Computed values

Formula & Space group & Theory & Remark & Largest local moment [μ_B] & Saturation magnetic polarisation Js [T] & min(E_non-FM) − EFM [meV per magnetic atom] \\
\hline
CeClO & P4/nmm & r2SCAN+U & the magnetic order is undecided & 0.94 & 0.20 & 0.0 \\
BrCaFeO2 & Cmcm & r2SCAN+rVV10 & - & 3.66 & 0.00 & -159 \\